First-principles data

Crystal & Symmetry & System & Theory & Result \\
\hline
CoAlF6 & R-3 & no spin & r2SCAN+U & average volume per atom 10.3 Å³/atom \\
Li2RuCdSn & R3m, #160 & - & r2SCAN+rVV10 & density 6.90 g cm⁻³; E_compound − E_competing phases 141 meV/atom; cohesive energy of the solid 3.10 eV atom⁻¹; electronic DOS g(E_F) 0.38 per eV per atom \\
Li8Sr2Ga9 & R3, #146 & - & r2SCAN meta-GGA & density 4.11 g cm⁻³; cohesive energy of the solid 2.57 eV atom⁻¹; electronic DOS g(E_F) 0.354 per eV per atom \\
Ag2Fe2TeSe3 & C2, #5 & - & r2SCAN meta-GGA & formation enthalpy -0.25 eV atom⁻¹ \\